First-principles data

Within r2SCAN, Te substituting for Se (6-fold site) in Sc6ZrSe8 (space group I4/mmm) (1 in 16) is found to have an energy of substitution of 1.4 eV. Au substituting for Pd in Zr3PtPd2Al3 (space group P31m) (1 in 6) was studied in optB88-vdW, where its average DOS within approximately ±0.4 eV of the Fermi level equals 0.675 states/eV per atom. Within TASK, a (10$\bar{1}$1) slab of Ge1 Si5 (space group No. 155) (H-terminated 11.1 Å slab) is found to have a conduction band minimum below the vacuum level of 3.0 eV. Within HSE06, the (100) surface of CdHg2Zn2Se5 (space group Imm2) (6.2 Å film) is found to have an IP of 5.7 eV. Within HSE06, an In substitutional on P (In$_\text{P}$) in chalcopyrite-type CuPN$_{2}$ (1/8 substitution) (remark: doubtful: the cells may be in different spin or electronic states, so their differences needn't come from the stated change) is found to have a calculated largest energy gap near the Fermi level of 2.881 eV and a calculated HOMO-LUMO gap of 0.000 eV. Within HSE06, Br3 Cl3 Hg1 In1 Tl1 (space group No. 1) (remark: doubtful: it includes the strain energy of another functional's geometry) is found to have an alloy formation enthalpy from the P312 parent compounds TlHgInCl$_{6}$ and TlHgInBr$_{6}$ of -7.693 meV/atom. Ba2HfNbO6 (space group I4/mmm) was studied in r2SCAN, where its average DOS within approximately ±0.4 eV of the Fermi level equals 0.249 states/eV per atom. Within PBEsol, intermetallic V$_{9}$W (space group No. 11) is found to have an average DOS within approximately ±0.4 eV of the Fermi level of 1.470 states/eV per atom. Within HSE06+D3, a Br substitutional on Cl (Br$_\text{Cl}$) (site 2 of 3) in Cl3 H2 I1 La2 (space group No. 156) (1/12 substitution) is found to have a lattice parameter a of 4.080 Å, a lattice constant c of 13.97 Å, an average of the 6 shortest interatomic distances from the doping site of 3.053 Å and a change in cell volume per atom of 0.778 %. A (110) slab of gallium aluminum oxide (Ga$_{2}$Al$_{3}$O$_{8}$) (space group No. 12) (film 14.5 angstroms in thickness) was studied in HSE06, where its work function Φ equals 7.1 eV. barium niobium oxide (BaNb$_{7}$O$_{9}$) (space group No. 123) was studied in r²SCAN-L, where its average DOS within approximately ±0.4 eV of the Fermi level equals 0.276 states/eV per atom. A (11$\bar{2}$0) slab of cesium zinc arsenide (Cs$_{4}$ZnAs$_{2}$) (space group No. 166) (film 9.2 angstroms in thickness) was studied in HISS+SOC, where its IP equals 2.8 eV.